Task: estimate the BLYP result for the (110) facet of tetragonal Sr4PbS5 (strontium lead sulfide) in I4/m (6.7 Å thick).
Answer: CBM depth below vacuum 1.12 eV

Task: estimate the GGA-PBEsol result for the (100) surface of Sr5Se4Te in I4/m (14.9 Å film).
Answer: CBM depth below vacuum 2.55 eV

Q: What does r²SCAN give for an isolated sheet of Hf2SSe3?
A: The CBM depth below vacuum is 4.92 eV.

Q: What does HSE give for the monoclinic Ge2Sc2Te5(010) surface in Cm (11.7 Å thick)?
A: The CBM depth below vacuum is 3.58 eV.